- ZrF4 (P2_1/c, no. 14): r²SCAN shifted to the HSE06 gap optical absorption edge at 1 μm⁻¹ (direct transitions only) 8.13 eV, calculated absorption onset relative to the band gap 0.28 eV, optical absorption edge at 10 μm⁻¹ (direct transitions only) 8.55 eV, α at 589 nm (direct transitions only) 0.00 per μm, theoretical maximum power conversion efficiency of a 0.5 μm thick solar cell from direct absorption 0.0 %
- RbPb2PuBr8 (P2/m): r²SCAN+rVV10 shifted to the HSE06 gap optical absorption edge at 1 μm⁻¹ (direct transitions only) 3.90 eV, calculated absorption onset relative to the band gap 0.61 eV, optical absorption edge at 10 μm⁻¹ (direct transitions only) 5.39 eV, α at 589 nm (direct transitions only) 0.00 per μm, theoretical maximum power conversion efficiency of a 0.5 μm thick solar cell from direct absorption 0.2 %